Computed values

When the strontium zirconium titanium oxide Sr2ZrTiO6 [I4/m, no. 87] is calculated with MACE-MPA-0+D3(BJ) (machine-learned potential), the average volume per atom is 13.1 Å³ per atom.

We ran MACE-MPA-0+D3(BJ) (machine-learned potential) on In3GaN4 [P3m1] and found that its average volume per atom is 14.7 Å³ per atom.

We ran PET-MAD-S 1.6 (machine-learned potential) on Pt4Pd intermetallic [R-3m, no. 166] (biaxial ε_∥ = -0.8%, (0001) plane) and found that its average volume per atom is 15.2 Å³ per atom.

When Mn2Fe5 intermetallic [R-3m, no. 166] (under uniaxial strain of +1.5% in the [0001] direction) is calculated with MEAM (force field), the average volume per atom is 12.0 Å³ per atom.